DFT results

formula  case  functional  remark  d_C-H [Å]  d_min(C–C) [Å]  max. C-C bond distance [Å]  z coordinate relative to the highest non-hydrogen atom of the slab without adsorbate [Å]
α-cristobalite SiO₂(101) slab with single (Q3) silanols at a coverage of 4.9 nm⁻²  C atom (in C7H9Ru; bonded to 2 H and 2 C) of the adsorbed product of the step O-H* + Ru(EtCp)(dmpd) → O-Ru(EtCp)* + Hdmpd (dmpd = 2,4-dimethylpentadienyl), surface coverage 0.61 nm⁻²  r²SCAN+rVV10  the product may have lower forms  1.10  1.49  1.53  2.9